Calculations on an orthorhombic (Pca2_1) ZrO2(001) ferroelectric capacitor with N-terminated HfN(111) electrodes at zero bias (8 cation planes thick, rock-salt HfN strained to fit the film, abrupt single-domain model, polarization counted from cubic fluorite) with TASK on r2SCAN+rVV10 geometries (remark: the same calculation in HSE06 missed its lab check; an electrode reconstructed) yield an electron Schottky barrier height with polarization pointing away from the interface of 2.32 eV, an electron Schottky barrier height with polarization pointing toward the interface of 2.27 eV, an EF − EV at the interface that the polarisation points away from of 2.81 eV and a φBp at the interface where P points from the film into the electrode of 2.85 eV.